Calculated properties

Fe₃MgO₁₃P₃ (space group P2₁/m, #11) / r²SCAN+U / electron density-of-states effective mass 5.2 mₑ / electron effective density of states (Nc) at 300 K 2.9e+20 cm^-3 / spacing of the two lowest conduction bands in the spin channel of the CBM 0.05 eV / energy of the opposite-spin conduction band minimum above the CBM 0.58 eV / hole effective mass mp* 2.5 mₑ / hole density-of-states effective mass 3.1 mₑ
Fe₃Sc₂V (space group P6₃/mmc, #194) / DFT-r2SCAN (remark: metallic, and in good metals electrons carry most of the heat) / ratio of bulk to shear moduli (K/G) 1.77 / longitudinal wave velocity 5.55 km/s / shear wave velocity 3.15 km/s / Debye sound velocity vD 3.51 km/s / Debye temperature 421 K / minimum lattice thermal conductivity 1.1 W/(m K)
BaNi₂Rh (space group R3m, #160) / DFT-r2SCAN / ⟨q_Bader⟩(Ba) 1.21 e / ⟨q_Bader⟩(Ni) -0.24 e / ⟨q_Bader⟩(Rh) -0.73 e
Ca₂SnZn₂ (space group Cmmm, #65) / DFT-r2SCAN / 450 nm reflectance 42 % / 550 nm reflectance 57 % / 633 nm reflectance 69 % / 650 nm reflectance 70 %
LaTa2Ru2 (space group I4/mmm) / DFT-r2SCAN / ε2^inter(0.5 eV) 55 / ε2^inter(0.75 eV) 31 / ε2^inter(1 eV) 28 / ε2^inter(1.25 eV) 23 / ε2^inter(1.5 eV) 24 / ε2^inter(2 eV) 21
CaCuF4 (space group I41/a) / DFT-r2SCAN / magnetic moment per atom 0.00 μ_B/atom
Ni₂O₆SnZr (space group R3, #146) / r²SCAN+U shifted to the HSE06 gap / real part of the refractive index at 589 nm with the electric field perpendicular to c 2.10 / refractive index for 589 nm light polarised parallel to the c-axis 2.07
Co₄FeMn₅ (space group P4/mmm, #123) / DFT-r2SCAN / mean Mn Bader volume 10.9 Å3 / mean Fe Bader volume 13.1 Å3 / mean Co Bader volume 12.7 Å3